Computed values

amorphous InGaZnO4 of low density (5.24 g/cm³), O atom (bonded to 2 In and 2 Zn; 3.35 Å from the defect) at an O vacancy holding one H (charge -1; as H on metal; the missing O was bonded to 1 In, 1 Ga and 1 Zn; nearest metals Ga at 1.7 Å, Zn at 1.9 Å, Zn at 2.9 Å, In at 3.2 Å and In at 3.6 Å)
functional: LAK on r²SCAN geometries
remark: such values missed their lab check; a learned potential made the glass; it may ionize in a larger cell; metals trap two of the electrons, and in HSE06 such forms are almost never as stable as charge +1
electric quadrupole coupling constant C_Q of the O-17 nucleus: 2.85 MHz